Computed values

## LiMgAuSe2 (Pccm, no. 49)
r²SCAN results
remark: without LO-TO splitting
highest-frequency Γ mode without LO–TO splitting: 359 cm^-1

## TaTiRu3Co3 (P4mm, no. 99)
HSE results
formation energy per atom: 0.04 eV atom⁻¹